Calculated properties

gaseous NbCl5(C2H4), name: pentachloro(ethylene)niobium by ωB97M-V//ωB97X-D3(BJ) → Nb(4d) character of the attached electron's orbital at the anion's equilibrium geometry 66 %, Cl(3p) character of the attached electron's orbital at the anion's equilibrium geometry 26 %, weight of the relaxed anion's excess-electron orbital outside the span of the occupied free-atom shells 5 %, rms radius of the added electron's orbital at the anion equilibrium geometry 1.7 angstrom